Calculated properties

Q: What does PBEsol give for CsScHgF6 (space group P312)?
A: The ΔEf is -2.9 eV/atom.

Task: estimate the SG4 result for Sc3Ir2Zn (space group P4/mmm, No. 123) (remark: doubtful: it includes the strain energy of another functional's geometry).
Answer: ΔEf -0.8 eV/atom

Task: estimate the PBEsol result for Ir3PtCu4 (space group C2/m, No. 12).
Answer: ΔEf 0.2 eV/atom

Task: estimate the SOGGA result for LaNiRuGe2 (space group I-4m2, No. 119) (remark: doubtful: it includes the strain energy of another functional's geometry).
Answer: ΔEf -0.7 eV/atom